{"formula": "gallium mononitride", "sg": "#186", "case": "Be_Ga at the perfect basal screw dislocation, Burgers vector 1/3⟨11-20⟩, line along ⟨11-20⟩, core structure: shuffle set, in the middle of a six-membered ring, one defect per 12.7 Å of line", "xc": "r2SCAN meta-GGA", "distance from Be to its nearest atom (at the core, charge -1) [Å]": 1.63, "Löwdin charge of Be (at the core, charge -1) [e]": 1.57, "distance of its best site from the core's centre (charge -1) [Å]": 2.1, "excess Voronoi volume of its best site in the clean core (charge -1) [%]": 0.2}
{"formula": "gallium(III) antimonide", "sg": "#216", "case": "Be_i at the Sb-terminated core of the 30° Shockley partial, Burgers vector 1/6⟨112⟩, line along ⟨110⟩, glide plane (111), core structure: glide set, with its core atoms paired along the line, one defect per 17.3 Å of line", "xc": "r2SCAN meta-GGA", "distance from Be to its nearest atom (at the core, charge 0) [Å]": 2.36, "Löwdin charge of Be (at the core, charge 0) [e]": 1.29, "distance of its best site from the core's centre (charge 0) [Å]": 1.5, "excess Voronoi volume of its best site in the clean core (charge 0) [%]": 3.4}
{"formula": "Si", "sg": "Fd-3m", "case": "Be on Si's site at the 30° Shockley partial, Burgers vector 1/6⟨112⟩, line along ⟨110⟩, glide plane (111), core structure: glide set, with its core atoms paired along the line, one defect per 15.4 Å of line", "xc": "r2SCAN meta-GGA", "distance from Be to its nearest atom (in the bulk, charge -2) [Å]": 2.21, "Löwdin charge of Be (in the bulk, charge -2) [e]": 1.36}